Computed values

a free-standing (010) film of 6 cation layers cut from antipolar orthorhombic (Pbca) Hf0.5Zr0.5O2, indexed on a 10.0 × 5.2 × 5.1 Å cell, Hf and Zr in alternate planes, at +1.5% biaxial strain, bare | PBEsol on r²SCAN+rVV10 geometries (remark: not checked against measurements) | E_surf (mean of both faces, relative to the equally strained crystal): 1.55 J/m2 | formation energy from unstrained monoclinic (P21/c) bulk: 482.7 meV per cation | total energy of the uncleaved crystal at matching strain relative to that of undeformed monoclinic bulk (space group P21/c): 61.9 meV per cation | unsigned vacuum potential jump ΔV_vac between opposite faces: 0.03 eV